We ran r2SCAN+rVV10 on the clean Al(111) surface after uptake of 3.6 Br atoms/nm² (0.83 nm² cell) and found that its average Bader charge on added Br atoms coordinated to 2 Al is -0.80 e and its ⟨d(Br–Al)⟩ for added Br bonded to 2 Al is 2.607 Å.
When neodymium-doped tetragonal HfO$_2$ (space group P42/nmc) with Nd on 6.25% of its cation sites and compensating vacancies on 1.56% of its O sites (clamped to the polar phase's (111) plane at 0% biaxial strain, in its own lowest orientation, one quasi-random Hf30Nd2O63 cell) is calculated with GGA-PBEsol (remark: not checked against measurements; the tetragonal cell is distorted, and is tetragonal only on average), the smallest of the three pseudocubic lattice parameters is 5.096 Å, the intermediate pseudo-cubic cell parameter is 5.106 Å and the pseudocubic long-axis length is 5.151 Å.
We ran detailed balance with unit sticking on optB88-vdW//rev-vdW-DF2 on Al(N(CH$_3$)$_2$)2Br on Al-terminated Al$_3$Ti(110) (remark: the same calculation in rev-vdW-DF2 missed its lab check on binding energies) and found that its common logarithm of the desorption rate coefficient k$_{des}$ in s⁻¹ at 200 °C is -10.1, its common logarithm of the desorption rate coefficient k$_{des}$ in s⁻¹ at 300 °C is -4.9 and its common logarithm of the desorption rate coefficient k$_{des}$ in s⁻¹ at 400 °C is -1.3.
We ran r²SCAN on a Cu$_{\mathrm{i}}$ center in hexagonal Zr (P6$_3$/mmc, #194) and found that its Cu site moment, m(Cu) is 0.0 μB, its defect relaxation volume is 15.7 Å3 and its closest Cu-Zr contact is 2.45 Å.
When the reaction SiHCl3(g) → SiHCl2* + Cl* (dissociative adsorption; SiHCl2 goes to the Ge atom and Cl to the Si atom) at the two atoms of one dimer (bare Si and bare Ge) on hydrogen-passivated (2×1) reconstruction of the silicon (001) surface, outside the reaction site (2.36 nm² cell) is calculated with r2SCAN+rVV10 (remark: not checked against measurements), the adsorption energy before reaction, E(adsorbed) − E(separated) is -0.39 eV and the overall reaction energy, from the separated reactants to the product is -2.19 eV.
We ran harmonic transition-state theory on r2SCAN+rVV10//rev-vdW-DF2 on the reaction cyclo[CH2CH2CH2CH2CH2CH2]* → cyclo[CH2CH2CH2CH2CH2CH]* + H* on Ir(211) (remark: the same calculation in rev-vdW-DF2 missed its lab check on barriers) and found that its log10 of the forward rate constant in s⁻¹ at 200 °C is 10.8, its log10 of the forward rate constant in s⁻¹ at 300 °C is 11.2, its log10 of the forward rate constant in s⁻¹ at 400 °C is 11.4, its log10(k$_{rev}$/s⁻¹) at 300 °C, per site at unit coverages is 3.8 and its log10 of the reactive sticking coefficient at 300 °C is 0.0.
When the asymmetric 48.9° grain boundary (1 -4 0)/(-10 -2 7) (Σ51) in bcc Ta is calculated with RPBE (remark: not checked against measurements; a lower structure may exist; may depend on the cell's size), the grain boundary formation energy is 1.32 J/m².
When a regular In-O bond near the interface of amorphous Al2O3 on amorphous InGaZn4O7 (2.0 Å into the amorphous InGaZn4O7 from interface 2, total charge 0, reaction: In-O + H2 → In-H + H-O) is calculated with HISS (remark: one path at one site in one model; not checked against measurements), the forward activation energy is 0.64 eV, the activation energy for the reverse reaction, E$_a$,r is 0.74 eV and the E$_{FS}$ − E$_{IS}$ is -0.10 eV.
When a Zn atom (neighbours O at 1.86, 1.90 and 2.01 Å; nearest metal Zn at 2.76 Å; 1.89 Å from the defect) at an O vacancy (charge +1; the missing O was bonded to 1 In and 3 Zn; nearest metals Zn at 1.7 Å, Zn at 1.7 Å, Zn at 1.9 Å, In at 2.4 Å and Ga at 3.6 Å) in amorphous In-Ga-Zn-O (In:Ga:Zn = 1:1:4) is calculated with LAK on r2SCAN geometries (remark: not checked against measurements; a learned potential made the glass; the isotropic part lacks core polarization; this form is never the stable one in HSE06), the zinc-67 isotropic hyperfine constant is 19.1 MHz, the principal ⁶⁷Zn hyperfine coupling constant of smallest magnitude is 7.7 MHz, the ⁶⁷Zn hyperfine coupling A$_{yy}$ (intermediate-magnitude principal value) is 19.1 MHz and the largest-magnitude ⁶⁷Zn A-tensor principal component is 30.5 MHz.
We ran rev-vdW-DF2 on the reaction MoI* + H* → Mo* + HI* on Mo(111) and found that its length of the breaking Mo-I bond in the transition state is 3.80 Å, its d(I–H) at the transition state for the incipient bond is 1.79 Å, its abs(ν$_{imag}$) at the TS, rigid slab is 308 cm^-1, its net adsorbate charge at the transition state from Bader analysis is -0.35 e and its ZPE correction to the forward barrier is -0.06 eV.
We ran r2SCAN-D4//ωB97X-D3(BJ) on the gas-phase ion-pair formation e⁻ + Si(OH)(OtBu)3 → Si(OH)(OtBu)2⁺ + OtBu⁻ + e⁻ (remark: not checked against measurements) and found that its thermochemical onset at 0 K is 9.19 eV.
We ran r²SCAN on a Zn atom (bonded to 4 O; 3.74 Å from the defect) at interstitial H (charge +1; as a hydroxyl; nearest metals Zn at 2.5 Å, Zn at 2.7 Å, Zn at 2.8 Å, Ga at 2.8 Å and Ga at 3.1 Å) in amorphous Ga-Zn-O with Ga:Zn = 1:2 (remark: such values missed their lab check; a learned potential made the glass; includes a lasting rearrangement of the glass) and found that its C_Q(⁶⁷Zn) is 22.4 MHz and its EFG tensor asymmetry is 0.24.
When a C atom (bonded to 3 H and N; one of 6 alike) of intact adsorbed Al(NMe2)3 on β-Si$_3$N$_4$(0001) termination carrying 6.0 NH$_2$ + 6.0 NH per nm² (coverage 0.67 per nm²) is calculated with r2SCAN on r2SCAN+rVV10 geometries, the ground-state QTAIM charge of C is 0.35 e, the Q$_{Bader}$ of C (final state, incl. core-hole charge) is -0.76 e, the Bader electron gain ΔN of the adsorbate in response to core ionization (overestimates the transferred charge) is 0.07 and the difference between the highest and lowest initial-state C 1s shifts of like atoms is 0.24 eV.
When Cu at the [1$\bar{1}$0]-tilt Σ11 (113) symmetric grain boundary in fcc Rh (1.19 solute atoms per nm²) is calculated with r²SCAN (remark: this method missed its lab check), the minimum segregation energy over all sites, relative to the most stable bulk Rh site (negative if bound) is -0.13 eV.
When the reaction CH3NCH* → CH3N* + CH* on Mo/Si-terminated tetragonal MoSi2(110) is calculated with harmonic transition-state theory on r2SCAN+rVV10//rev-vdW-DF2 (remark: the same calculation in rev-vdW-DF2 missed its lab check on barriers), the log10 of the forward rate constant in s⁻¹ at 200 °C is 0.5, the log10 of the forward rate constant in s⁻¹ at 300 °C is 2.8, the log10 of the forward rate constant in s⁻¹ at 400 °C is 4.4 and the log10(k$_{rev}$/s⁻¹) at 300 °C, per site at unit coverages is -9.0.
We ran r2SCAN-D4//PBE0-D3(BJ) on the gas-phase reaction Cu(dmap)2 + H2 → CuH(dmap) + Hdmap (dmap: 1-dimethylamino-2-propoxo) (remark: not checked against measurements; the saddle lies below the separated products; oxidative addition wasn't searched) and found that its one-step enthalpic barrier at 298 K, measured from the isolated reactants is 96.8 kJ/mol.
We ran LAK on r2SCAN geometries on an O atom (bonded to 1 In and 3 Zn; 3.47 Å from the defect) at interstitial H (charge -1; as H on metal; nearest metals Zn at 1.6 Å, Zn at 1.7 Å, Zn at 2.7 Å, Zn at 2.7 Å and Zn at 2.8 Å) in amorphous In-Zn oxide (In:Zn = 1:5) (remark: such values missed their lab check; a learned potential made the glass; usually not the lowest form at this charge) and found that its C_Q(¹⁷O) is -2.25 MHz.
When a La$_{\mathrm{Hf}}$ center in monoclinic HfO$_2$ (charge +2, spin 3/2, about C1 symmetry, nucleus: O with 3 Hf at 2.13 to 2.28 Å and 1 O at 2.37 Å, with the most spin) is calculated with HSE06 (remark: a lower, rearranged state exists), the PAW-sphere p spin population of the atom is 0.650 electrons.
We ran ωB97M-V//ωB97X-D3(BJ) on the gas-phase dissociation GeOF2⁻ → GeOF + F⁻ (remark: not checked against measurements) and found that its 0 K dissociation energy is 3.62 eV.
We ran rev-vdW-DF2//r2SCAN+rVV10 on the etch reaction 1/2 Al2O3(s) + 3 HCl(g) + CO(g) → AlCl3(CO)(g) + 1.5 H2O(g) of bulk crystalline Al$_2$O$_3$ (R-3c) (remark: only r2SCAN+rVV10 has a lab check's verdict) and found that its energy change of the overall reaction per etched atom is 0.81 eV.
We ran LAK with a full core hole on r2SCAN geometries on an O atom (neighbours In at 2.10 Å (which has 5 O), In at 2.10 Å (5 O), In at 2.10 Å (5 O); 3.16 Å from the defect) at an O vacancy (charge +2; the missing O was bonded to 3 In; nearest metals In at 2.1 Å, In at 2.1 Å, In at 2.3 Å, In at 3.5 Å and In at 3.6 Å) in glassy In$_2$O$_3$ (1 eV broadening, energy scale calibrated to ZnO's measured peak) (remark: such values missed their lab check; a learned potential made the glass; includes a lasting rearrangement of the glass) and found that its O K-edge absorption threshold (taken at a cross-section of 0.25 Mb) is 531.19 eV, its O K-edge XAS intensity-weighted average energy (IWAE, 528–548 eV) is 537.99 eV, its photon energy of the 1st of 3 absorption maxima at the oxygen K edge is 532.6 eV, its O K-edge absorption peak energy (2nd of 3 peaks) is 536.9 eV and its energy of the 3rd of 3 peaks in the O K-edge XAS spectrum is 543.4 eV.
When α-cristobalite SiO$_2$(101) (4.9 single silanols per nm²) with adsorbed H$_2$S (coverage 0.61 per nm², intact) is calculated with r2SCAN+rVV10, the energy cost of deforming the surface to its adsorbed geometry is 0.08 eV, the adsorbate strain energy (distortion/interaction analysis) is 0.00 eV, the interaction energy of adsorbate and substrate frozen in their adsorbed geometries is -0.49 eV, the E$_{ads}$,nl (nonlocal dispersion part of the adsorption energy) is -0.11 eV, the adsorption-induced change in zero-point energy is 0.06 eV and the highest harmonic vibrational frequency of the adsorbate is 2672 cm^-1.
We ran a collision-limit estimate on PBE0-D3(BJ) on the gas-phase reaction HfCl3(NMe2) → HfCl3 + NMe2 (remark: not checked against measurements) and found that its common logarithm of an upper bound on the high-pressure-limit rate constant in s⁻¹ at 200 °C is -23.9, its common logarithm of an upper bound on the high-pressure-limit rate constant in s⁻¹ at 300 °C is -16.4 and its common logarithm of an upper bound on the high-pressure-limit rate constant in s⁻¹ at 400 °C is -11.2.
When t-phase Hf$_{0.5}$Zr$_{0.5}$O$_2$ (space group P42/nmc) with 6.25 cation% La and 6.25 cation% Ta (clamped to the polar phase's (001) plane at 0% biaxial strain, in its own lowest orientation, one quasi-random Hf14Zr14La2Ta2O64 cell) is calculated with LDA (remark: not checked against measurements), the average high-frequency dielectric constant ε$_∞$ is 5.38.